tetragonal Nb8Pb (I4/mmm, tetragonal) by DFT (PBEsol) => electronic density of states near the Fermi level (within about 0.4 eV) 1.038 states/eV per atom
tetragonal Co3Pd (I4/mmm, tetragonal) by PET-OMat-S (machine-learned potential) => elastic tensor component C44 105.8 GPa, polycrystalline Poisson's ratio ν (Hill average) 0.289
KAcCl4 (P4/mmm), Ba substituting for K, 1 in 4 by DFT (PBEsol) => substitution energy E_sub 0.36 eV
tetragonal K2MgSnS4 (I-42m, tetragonal) by DFT (PBEsol) => average ε_∞ 4.692, directionally averaged long-wavelength refractive index 2.166, extraordinary minus ordinary refractive index 0.159
monoclinic Zr3Ni2Si4(110) surface (C2/m, monoclinic), 10.8 Å film by DFT (r2SCAN) => electronic density of states near the Fermi level (within about 0.2 eV) 0.372 states/eV per atom
monoclinic Zr2CoSi2 (C2/m, monoclinic) by DFT (r2SCAN) => electronic density of states near the Fermi level (within about 0.2 eV) 0.669 states/eV per atom
orthorhombic AuBiOS (Cmme, orthorhombic) by HISS => electronic density of states near the Fermi level (within about 0.4 eV) 0.013 states/eV per atom
tetragonal Nb2WSi2(100) surface (P4/mbm, tetragonal), 9.8 Å film by DFT (PBEsol) => electronic density of states near the Fermi level (within about 0.2 eV) 0.550 states/eV per atom
hexagonal CaScB4(11-20) surface (P6/mmm, hexagonal), 6.3 Å film by DFT-LDA => calculated band gap 0.00 eV
SrPd5Bi2 (Immm), (001) surface, 11.5 Å film by r2SCAN+SOC => work function 4.23 eV
monoclinic Hf6C3N2O (C2/m, monoclinic) by DFT (r2SCAN) => minimum interatomic distance 2.227 angstrom
tetragonal Ag2HgSiSe4(100) surface (I-42m, tetragonal), 11.7 Å film by DFT (PBEsol) => surface energy σ 0.40 J/m^2
rhombohedral Sc4S(10-11) surface (R-3m, rhombohedral), 5.8 Å film by r2SCAN+rVV10 (remark: doubtful: the cells may differ in a second way, such as a distortion that only some of them made, so their differences needn't come from the stated change) => surface energy σ 1.10 J/m^2
monoclinic NbWMo2Se8 (Cm, monoclinic), neutral tungsten on the molybdenum site (WMo) (site 2 of 2), 24-atom cell by SOGGA => electronic density of states near the Fermi level (within about 0.4 eV) 0.338 states/eV per atom
orthorhombic ordered Sn0.4Ge0.6Se0.2Te0.8(100) surface (Imm2, orthorhombic), 8.4 Å film by DFT (PBEsol) => surface energy σ 0.27 J/m^2
monoclinic MgCd3Zn2O6 (Cm, monoclinic), neutral oxygen vacancy (VO) (site 6 of 6), 24-atom cell, from the pure elements by hybrid DFT (HSE06) (remark: doubtful: it includes the strain energy of another functional's geometry) => energy of formation 3.08 eV
monoclinic Ni6V6O20Cl (C2, monoclinic) by AM05 => highest spin magnetic moment among all atomic sites 1.460 μ_B
rhombohedral polonium(10-10) surface (R-3m, rhombohedral), 6.9 Å film by N12-SX => calculated band gap 0.00 eV; vs lab value: bulk Po (β, simple rhombohedral, R-3m): band gap 0 eV (metallic, no gap)
rhombohedral Nb4W3(0001) surface (R-3m, rhombohedral), 13.0 Å film by DFT (r2SCAN) => average nearest-neighbor distance 2.681 angstrom, vertical distance between the film's topmost and bottommost nuclei 11.44 angstrom, minimum interatomic distance 2.488 angstrom
tetragonal MgAgBi (P4/nmm, tetragonal) by OFR2 => electronic density of states near the Fermi level (within about 0.4 eV) 0.227 states/eV per atom
AgCuSb (I4/mmm), (001) surface, 12.6 Å film by DFT (PBEsol) => electronic density of states near the Fermi level (within about 0.2 eV) 0.355 states/eV per atom
tetragonal Zr4Al(001) surface (I4/m, tetragonal), 6.4 Å film by hybrid DFT (HSE06) => work function 3.58 eV
orthorhombic Fe6Pt5Ni (Immm, orthorhombic), neutral iron vacancy (VFe) (next to 4 Fe, 2 Ni and 6 Pt), 36-atom cell by DFT (PBEsol) => mean outward relaxation of the nearest neighbours around the defect -0.018 angstrom, maximum host-atom displacement Δr_max 0.082 angstrom
cubic TiPdNiGa (F-43m, cubic), neutral gallium vacancy (VGa), 32-atom cell by DFT (PBEsol) => electronic density of states near the Fermi level (within about 0.4 eV) 0.773 states/eV per atom
orthorhombic lithium nickel phosphate (Cmcm, orthorhombic), phosphorus-site antimony (SbP), 1 in 6 by LDA+U => net μ_spin per cell 12 μ_B, highest spin magnetic moment among all atomic sites 1.733 μ_B
orthorhombic Ta5Nb6Pd (Immm, orthorhombic) by DFT (PBEsol) => softest optical mode frequency at q = 0 (negative if unstable) 103.1 1/cm
orthorhombic YMn4Si2 (Cmmm, orthorhombic), neutral yttrium self-interstitial (Y_i), 28-atom cell by DFT (r2SCAN) => maximum host-atom displacement Δr_max 1.142 angstrom
hexagonal vanadium disilicide(11-20) surface, 5.3 Å film by DFT (r2SCAN) => electronic density of states near the Fermi level (within about 0.2 eV) 0.657 states/eV per atom
triclinic Ba5As2 (P-1, triclinic), neutral barium vacancy (VBa) (3-fold site), 28-atom cell by DFT (PBEsol) => electronic density of states near the Fermi level (within about 0.4 eV) 0.954 states/eV per atom
monoclinic Ca2AgGaN(001) surface (P2_1/m, monoclinic), 7.4 Å film by N12 => work function 2.30 eV
orthorhombic HfTi2SiO8 (Imm2, orthorhombic), neutral titanium vacancy (VTi) (site 2 of 2), 48-atom cell by DFT (PBEsol) (remark: doubtful: the moment doesn't fit the electron count, so bands are partly filled on this k-mesh) => calculated max. energy gap near E_F 1.897 eV, calculated highest occupied to lowest unoccupied eigenvalue gap 0.000 eV
monoclinic Hf2Ta2C3(001) surface (C2/m, monoclinic), 5.3 Å film by DFT (r2SCAN) => surface energy σ 2.61 J/m^2